Al(N(CH3)2)Br_ads → Al(N(CH3)2)_ads + Br_ads on Al-terminated D023-ZrAl3(110) by r2SCAN+rVV10//rev-vdW-DF2 (remark: this method puts whole depositions too far uphill) -> energy of reaction with all species adsorbed separately 0.37 eV
fluorinated β-Ga2O3(010), with 11.6 F per nm², ligand transfer F* + SiH2Cl2 → Cl* + SiH2FCl, which hands Cl to a top Ga atom (originally bonded to 3 F and 2 O), 1.37 nm² cell by HSE06-D3(BJ)//r2SCAN+rVV10 (remark: not checked against measurements; the ligand ends on another atom; the surface is metastable, as it has a lower form) -> ΔE from the most strongly bound state found to the isolated products 0.89 eV
decomposition of surface-bound CH2CHC to surface-bound CHCHC and hydrogen adatom on Rh(100) by RPBE//rev-vdW-DF2 (remark: not checked against measurements) -> energy of reaction with all species adsorbed separately 0.28 eV
the reaction SiCH3* → CH3* + Si* on Si-terminated IrSi(011) (axes b < a < c) precovered with 12.7 Si per nm², 1.57 nm² cell by optB88-vdW//rev-vdW-DF2 (remark: not checked against measurements; the surface itself rearranges) -> energy of reaction with all species adsorbed separately -0.26 eV
surface reaction cyclo[C(CH2CH3)(SiCl2)CHCHCHCH]* -> cyclo[C(CH2CH3)(SiCl)CHCHCHCH]* + Cl* on mixed Ni–Si-terminated NiSi(010) (cell setting with b < a < c) by r2SCAN+rVV10//rev-vdW-DF2 (remark: not checked against measurements) -> energy of reaction with all species adsorbed separately -0.30 eV
splitting of chemisorbed CH3CH(CH2)NCHCHNCH(CH3)CH3 into adsorbed CH3CH(CH3)NCHCHNC(CH2)CH3 and a hydrogen adatom on Al-terminated NiAl(100) by rev-vdW-DF2 (remark: not checked against measurements) -> energy of reaction with all species adsorbed separately 0.02 eV
reaction Ti(N(CH3)2)3(Cp)* + H* → Ti(N(CH3)2)3* + CpH* on Si-terminated TiSi(210) (axes b < c < a) by r2SCAN+rVV10//rev-vdW-DF2 (remark: this method puts whole depositions too far uphill) -> energy of reaction with all species adsorbed separately -0.92 eV
dissociation of adsorbed cyclo[CH2CH2CH2CH2CH2CH2] into adsorbed cyclo[CH2CH2CH2CH2CH2CH] and adsorbed H on the Si-terminated (021) surface of C49-TiSi2 (cell axes ordered a < c < b) by r2SCAN+rVV10//rev-vdW-DF2 (remark: not checked against measurements) -> energy of reaction with all species adsorbed separately -0.60 eV
step in which adsorbed WO(CH3)Cl3 and adsorbed H react to give adsorbed WOCl3 and adsorbed CH4 on W(110) by r2SCAN+rVV10//rev-vdW-DF2 (remark: this method puts whole depositions too far uphill) -> energy of reaction with all species adsorbed separately -0.02 eV
the reaction SiH4* → SiH3* + H* on Si-terminated tetragonal MoSi2(112) precovered with 3.6 (Cp) per nm², 1.65 nm² cell by optB88-vdW//rev-vdW-DF2 (remark: not checked against measurements; the layer rearranges into a higher form than its reference, and a lower one may exist; the search may have missed a lower arrangement of the layer) -> energy of reaction with all species adsorbed separately -0.05 eV
reaction TaCp(NH)* → TaCpN* + H* on N-terminated ε-TaN(10-11) by r2SCAN+rVV10//rev-vdW-DF2 (remark: this method puts whole depositions too far uphill) -> energy of reaction with all species adsorbed separately -0.71 eV
reaction Al(EtCp)* → Al* + (EtCp)* on Al/Ru-terminated RuAl(110) by rev-vdW-DF2 (remark: this method puts whole depositions too far uphill) -> energy of reaction with all species adsorbed separately -0.32 eV